rock salt AlN with Mg on 4.17% of the cation sites and Ti on 4.17% of the cation sites, stress-free, one quasi-random Al44Mg2Ti2N48 cell by HSE06 on r²SCAN+rVV10 geometries (remark: the same calculation in r2SCAN+rVV10 missed its lab check) → energy relative to the wurtzite phase 249.1 meV per formula unit
gaseous Hf(CH3O)(MeCp)2(CH3), at 10 Pa with 100 Pa N$_2$ as the bath gas by unimolecular rate theory on ωB97M-V//PBE0-D3(BJ) (remark: this method missed its lab check on main-group rates) → log10 of the total one-step unimolecular decomposition rate in s⁻¹ (100 °C) -11.5, log10 of the total one-step unimolecular decomposition rate in s⁻¹ (200 °C) -6.5, log10 of the total one-step unimolecular decomposition rate in s⁻¹ (300 °C) -3.2, log10 of the total one-step unimolecular decomposition rate in s⁻¹ (400 °C) -0.9, temperature at which the total one-step unimolecular decomposition rate reaches 0.01 s⁻¹ 350 °C
gas-phase reaction GeH3(NEt2) → GeH3 + NEt2 by a collision-limit estimate on PBE0-D3(BJ) (remark: not checked against measurements) → log10 of an upper bound on the high-pressure rate constant in s⁻¹ (200 °C) -11.6, log10 of an upper bound on the high-pressure rate constant in s⁻¹ (300 °C) -6.4, log10 of an upper bound on the high-pressure rate constant in s⁻¹ (400 °C) -2.7
bare Ru(0001) slab, reaction HfCp(NMe2)3 → C11H22HfN3* + H* (by C-H scission; HfCp(NMe2)3 = (cyclopentadienyl)tris(dimethylamido)hafnium) at a full inhibitor layer of acetylacetone (enol) (bound by Hacac → C5H7O2* + ½ H2; 2.5 per nm²), supercell area of 1.57 nm² by r²SCAN+rVV10 (remark: the inhibitors move aside, over an unknown barrier) → Bader charge of the reacting C atom at the transition state 0.37 e, Bader charge of the reacting H atom at the transition state -0.14 e
amorphous SiO2 with 4.1 OH per nm², CF3COOH adsorbed, 1.45 nm² cell by optB88-vdW//r²SCAN+rVV10 (remark: not checked against measurements; one patch of a glass that a learned potential made; the slab has a lower form) → molecular adsorption energy (negative if bound) -1.11 eV
F/monolayer WS$_2$ (freestanding), surface concentration 0.72E14 cm-2 by RPBE-D3//r²SCAN+rVV10 (remark: not checked against measurements) → adsorption energy (negative if bound) -1.38 eV, adsorption energy (against half a free F2 molecule) -0.40 eV
the aqueous cleavage of the Ga-O bond of Ga(OH)2(H2O)-OSi(OH)3 (a cluster model of a silicate of Ga) by F⁻, 3 further explicit waters, etchant at 1 mol/L, a path on which the metal first binds the new group by ωB97M-V/SMD//B3LYP-D4 (remark: this method missed its lab check; includes the metal's uptake of water; the metal may hold too few waters; forms with a further bridge, which can be much lower, were left out) → Gibbs energy of the reactant complex relative to the separated reactants (25 °C) -9.7 kJ/mol, Gibbs energy of the first transition state relative to the separated reactants (Ga-F forms, 25 °C) 12.3 kJ/mol, Gibbs energy of the first intermediate relative to the separated reactants (with the bond whole and a new group other than water on the metal, 25 °C) -30.7 kJ/mol, Gibbs energy of the second transition state relative to the separated reactants (2 H transfers, 25 °C) 24.6 kJ/mol, Gibbs energy of the second intermediate relative to the separated reactants (with the bond whole and a new group other than water on the metal, 25 °C) -3.8 kJ/mol, Gibbs energy of the third transition state relative to the separated reactants (Ga-O breaks, 25 °C) -3.3 kJ/mol
reactant complex of the gas-phase ligand exchange Pt(MeCp)(CH3)3 + AlCl3 → Pt(CH3)3Cl + Al(MeCp)Cl2, S = 0 by ωB97X-D3(BJ) → entropy at 298 K and 1 bar relative to the separated reactants -179.7 J/(mol K), total Hirshfeld charge on the first reactant's atoms 0.35 e
Si(111), with one H on each top Si atom, after adsorbing 3.5 HCl per nm², reaction HCl(g) → HCl(surface, split or whole), 1.15 nm² cell by HSE06//r²SCAN+rVV10 (remark: r2SCAN+rVV10 missed its lab check on metals; a rebuilt layer, which a real surface needn't reach) → mean reaction energy (from zero up to this coverage) -0.47 eV, mean reaction energy (from 2.6 per nm² up to this coverage) -0.74 eV
unimolecular decomposition of TaFCl$_2$(g) to TaFCl(g) and Cl(g) by CCSD(T)//ωB97X-D3(BJ) (remark: not checked against measurements; a ground state's spin is unsure) → bond dissociation energy at 0 K 4.85 eV
monoclinic ZnGaInO$_4$ (P2/m), Zn$_{Ga}$-H$_{i}$ complex, no cation disorder, net spin moment per supercell 1 μB in charge state +1 and 0 μB in charge state 0 by HSE06 (remark: from an extrapolated curve; such barriers missed their lab check, and real ones can be far lower) → Marcus capture barrier (electron capture at charge +1) 1.16 eV, classical capture barrier from the configuration-coordinate curves (hole capture at charge 0) 0.12 eV, Marcus capture barrier (hole capture at charge 0) 0.15 eV
Ir(111) surface with a 1/4 ML (2×2) oxygen overlayer in fcc hollow sites, surface Ir atom (bonded to O and 9 Ir, and to O of the adsorbate; 1.1 Å below the adsorbate-free surface's top heavy atom; one of 2 alike) beside adsorbed atomic O, areal coverage of 0.98 per square nanometer by r²SCAN on r²SCAN+rVV10 geometries → Bader charge of Ir (ground state) 0.44 e, Bader charge of Ir (with the core hole, counting its charge) 0.27 e
bare W(110), recoil ejection of W from the surface, kick along the outward normal to the W atom, which has 10 W-W bonds to the surface and is outermost, 0.85 nm² cell at 0 K, one trajectory after a recoil of 11.18 eV by r²SCAN molecular dynamics → force pulling the W back (at 15.94 fs) 3.58 eV/Å, force pulling the W back (at 33.28 fs) 3.05 eV/Å, force pulling the W back (at 49.12 fs) 3.87 eV/Å, force pulling the W back (at 70.85 fs) 3.22 eV/Å, force pulling the W back (at 96.8 fs) 2.71 eV/Å, force pulling the W back (at 123.11 fs) 2.03 eV/Å
gaseous SiMe3(GeH3) by PBE0-D3(BJ) → Si-C distance (centre to ligand) 1.876 Å, Si-Ge distance (centre to ligand) 2.378 Å, intrinsic atomic orbital charge on the central Si 0.93 e, Bader charge on the central Si 2.49 e
N on O's site in amorphous In-Zn oxide (In:Zn = 1:5), at an O site originally bonded to Zn at 1.96 Å, Zn at 1.99 Å, Zn at 2.01 Å, Zn at 2.09 Å, Fermi level at the conduction band minimum, against ½N2 and ½O2 by HISS (remark: a learned potential made the glass; not checked against measurements, and a related check on crystals missed; one site in one model) → formation energy (charge +1) 5.56 eV, formation energy (charge -1) 3.76 eV
amorphous In-Ga-O with In:Ga = 1:5, Ga atom (bonded to 4 O; 3.93 Å from the defect) at interstitial H (charge -1; as a hydroxyl; nearest metals Ga at 2.6 Å, Ga at 2.6 Å, Ga at 2.7 Å, Ga at 2.8 Å and Ga at 2.8 Å) by LAK on r²SCAN geometries (remark: such values missed their lab check; a learned potential made the glass; metals trap two of the electrons, and in HSE06 such forms are almost never as stable as charge +1; includes a lasting rearrangement of the glass) → quadrupole coupling C_Q of ⁷¹Ga -15.4 MHz
clean C54-TiSi$_2$(001), C atom (bonded to 3 H and Pt; one of 2 alike) of intact adsorbed Pt(MeCp)Me3, areal coverage of 0.64 per square nanometer by r²SCAN+rVV10 (remark: the thin slab distorts; the surface is metastable, as it has a lower form; partly dissociated, with a bond stretched by over 18%; at best metastable, as a reacted form is lower) → shortest bond length C-H 1.08 Å, longest bond length C-H 1.09 Å, bond length C-Pt 2.18 Å, height above the adsorbate-free surface's top heavy atom 3.5 Å
hexagonal TaSi$_2$ (P6$_2$22), Mg$_{Si}$ by r²SCAN → Bader charge of Mg 1.56 e, magnetic moment of Mg 0.0 μB, relaxation volume 6.2 Å³, shortest Mg-Si distance 2.59 Å, shortest Mg-Ta distance 2.70 Å
amorphous In-Ga-Zn oxide (In:Ga:Zn = 3:1:2), defect-free by HSE06 on r²SCAN geometries (remark: such values missed their lab check, which had only other elements; a learned potential made the glass) → mean size of the quadrupole coupling C_Q of ¹¹⁵In (mean over 7 quenched samples) 218 MHz, mean size of the quadrupole coupling C_Q of ¹¹⁵In (lowest of 7 quenched samples) 204 MHz, mean size of the quadrupole coupling C_Q of ¹¹⁵In (highest of 7 quenched samples) 232 MHz, scatter (1σ) of the mean size of the quadrupole coupling C_Q of ¹¹⁵In (over 7 quenched samples) 12 MHz
reaction 1/2 [RhCl(CO)2]2(g) + 1/2 H2(g) → Rh(s) + 2 CO(g) + HCl(g) by ωB97M-V with measured sublimation enthalpies (remark: this method missed its lab check) → reaction enthalpy at 298 K 0.52 eV
amorphous In-Ga-Zn-O (In:Ga:Zn = 1:4:1), O atom (bonded to 1 In and 2 Ga; 2.86 Å from the defect) at an O vacancy holding two H (charge +2; as one H on metal and a hydroxyl; the missing O was bonded to 1 In and 2 Ga; nearest metals Ga at 1.6 Å, Ga at 2.0 Å, In at 2.6 Å, Ga at 3.2 Å and Ga at 3.3 Å) by HSE06 on r²SCAN geometries (remark: such values missed their lab check; a learned potential made the glass) → quadrupole coupling C_Q of ¹⁷O 6.09 MHz
single platinum atom on the (111) face of palladium by r²SCAN+rVV10 (remark: this method missed its lab check on barriers; the slab's magnetism may be an artefact) → hopping diffusion barrier in the easiest direction 0.156 eV
the reaction Mo((CH3)3CN)2(N(CH3)2)2* → Mo((CH3)3CN)2(CH3NCH2)(N(CH3)2)* + H* on Mo(110) precovered with 4.6 NH per nm², 1.75 nm² cell by harmonic transition-state theory on r²SCAN+rVV10//rev-vdW-DF2 (remark: the same calculation in rev-vdW-DF2 missed its lab check on clean surfaces' barriers; may be too fast, as any rise to the separated fragments isn't counted) → log10 of the forward rate constant in s⁻¹ (200 °C) 9.8, log10 of the forward rate constant in s⁻¹ (300 °C) 10.5, log10 of the forward rate constant in s⁻¹ (400 °C) 10.9, log10 of the reaction probability per collision from the gas (300 °C, if the layer doesn't block it) 0.0
amorphous Si3N4 with 4.3 NH2 and 4.3 NH per nm², reaction Mo(CO)6 → Mo(CO)5* + CO at a full inhibitor layer of acetylacetone (enol) (bound by Hacac + NH2* → C5H7O2* + NH3; 3.4 per nm²), 1.16 nm² cell by r²SCAN+rVV10 (remark: not checked against measurements; from a constrained structure, not a true saddle; its edge-sharing tetrahedra may be unusually reactive; one patch of a glass that a learned potential made; the slab has a lower form) → transition-state energy (relative to the separated reactants) 5.44 eV, activation barrier (from the adsorbed state) 5.96 eV, shift of the transition-state energy by the inhibitor (inhibited less uninhibited surface, each at its best site) 4.90 eV